DFT results

Formula; Symmetry; Functional; Result
AuCoO4Rb2; #38; r2SCAN+U shifted to the HSE06 gap; "refractive index n (λ → ∞) 1.83; ion-clamped dielectric constant 3.36; refractive index at 589 nm 1.89; double refraction at long wavelengths 0.460; birefringence at a wavelength of 589 nm 0.532; Vd 20"
Ga4La2Ni5; #69; r²SCAN; compression modulus 107 GPa
Sr2Rh3PtAs4; P-4m2; r²SCAN; enthalpy of formation -0.8 eV/atom
MgRhSc2; #123; r²SCAN; mean atomic volume 20 Å³ per atom
Br6NpPd; #12; r2SCAN+rVV10; "E_hull 22 meV/atom; E_coh per atom 3.41 eV/atom; theoretical density 5.47 g/cm³; DFT+SOC formation energy -1.126 eV/atom"
Cl2Ge3S2; #12; r2SCAN+rVV10; electron effective mass 0.31 m_0
S3Sc6SeSi2; #12; r²SCAN; "color coordinate L* 69; a* coordinate in CIELAB color space -1; CIE b* 5; colour coordinate C* (CIELAB) 5"
NbPdZn2; #123; r²SCAN; "average Bader volume per Nb atom 16.4 Å^3; average Bader volume per Pd atom 16.8 Å^3; average Bader volume per Zn atom 13.2 Å^3"
O6Pt2Zn; #162; r²SCAN; enthalpy of formation -0.7 eV/atom
I2O15S4; #1; r2SCAN+SOC; "spin splitting of the valence band 6 meV; valence-band spin-splitting coefficient α 0.08 eV Å; conduction band spin-splitting energy 13 meV"
Pt6RhW; #139; r²SCAN; "DOS at EF with SOC 1.01 per eV per atom; spin-orbit-corrected cohesive energy E_coh 5.66 eV/atom"
CaGaGeRh2; #129; r²SCAN; enthalpy of formation -0.8 eV/atom
HgZnF5; C2/c; r²SCAN; electronic DOS at the Fermi energy 0.36 per eV per atom
Ag2Mg3Pt; #123; r²SCAN; "Mg–Pt nearest-neighbor distance 2.73 Å; Mg–Ag nearest-neighbor distance 2.86 Å"
AgAuGa2Sr; #44; r²SCAN; "bare conduction-electron plasma energy Ep 5.13 eV; smallest principal Drude plasma energy ħω_p 4.84 eV; lowest volume plasmon energy Ep 11.62 eV; −ε′/ε″ (633 nm) 0.38; fraction of incident sunlight absorbed by an opaque specimen 36 %; luminous transmittance of a 10 nm thick film 21 %"
F6GdY; #174; HSE06; calculated band gap 9.9 eV
CdClO15Rb4V5; #75; r²SCAN; "elastic constant C11 106 GPa; elastic constant C12 49.8 GPa; elastic constant C13 25.0 GPa; elastic constant C33 29.5 GPa; elastic constant C44 16.0 GPa; elastic constant C66 29.5 GPa"
AuPSr; #194; HSE06; calculated electronic band gap Eg with SOC included 0.00 eV
CaY2PdO6; P21/c; r²SCAN; "Vzz at the Y nucleus -10.6 ×10²¹ V/m²; Y quadrupolar asymmetry parameter ηQ 0.76; Vzz at the Ca nucleus -2.28 ×10²¹ V/m²; Ca quadrupolar asymmetry parameter ηQ 0.71; magnitude of the Ca quadrupole coupling constant 2.25 MHz; highest NQR transition frequency for Ca 0.455 MHz"
NbRh3Al2; P4/mmm; r²SCAN; "average Bader charge of Nb 1.12 e; average Bader charge of Rh -1.76 e; average Bader charge of Al 2.08 e"
HfS5Tb2; #62; r²SCAN; "average Bader volume per Tb atom 15.7 Å^3; average Bader volume per Hf atom 12.1 Å^3; average Bader volume per S atom 23.8 Å^3"
Au4SnY; #191; r²SCAN; "nearest-neighbour spacing d(Au–Au) 2.75 Å; Y–Au nearest-neighbor distance 3.16 Å; Y–Sn nearest-neighbor distance 3.17 Å"
La4MgRh; #216; r²SCAN; enthalpy of formation -0.4 eV/atom
B2GdOs; #62; r²SCAN; mean atomic volume 13 Å³ per atom